Computed values

Calculations on the Ca-Au-In compound CaAu₂In in Fm3̄m with r2SCAN yield an interband ε2 (0.5 eV) of 42, an interband ε2 (0.75 eV) of 67, an interband ε2 (1 eV) of 71, an interband ε2 (1.25 eV) of 38, an interband ε2 (1.5 eV) of 17 and an interband ε2 (2 eV) of 5.9.
Calculations on Ca4Ni4Ga in C2/m with r2SCAN yield a nearest neighbours (Ni–Ni) of 2.30 Å, a nearest neighbours (Ni–Ga) of 2.43 Å and a nearest neighbours (Ca–Ni) of 2.84 Å.
Calculations on the Fe-Pt compound Fe₂Pt in C2/m with r2SCAN + SOC yield a magnetic anisotropy constant of 4.97 MJ/m³, a magnetic anisotropy energy of 0.62 meV per magnetic atom, a magnetic anisotropy field of 6.7 T, a magnetic hardness parameter of 1.35, a bound on the energy product of 682 kJ/m³ and a spin magnetisation of 1.85 T.
Calculations on the cesium lead fluoride Cs₂PbF₄ in I4/mmm with r2SCAN yield a nearest neighbours (Pb–F) of 2.41 Å and a nearest neighbours (Cs–F) of 2.85 Å.